Calculated properties

ScGa2In3N6 [C2/m] by MACE-MPA-0 (machine-learned potential) => volume 11.7 Å³ per atom